Computed values

[rev-vdW-DF2] SiMe3(OH) adsorbed on bare TiN(100), molecular adsorption, coverage 0.86 nm⁻²: shortest bond length between an O atom of the adsorbate and an Ti atom of the surface = 2.24 Å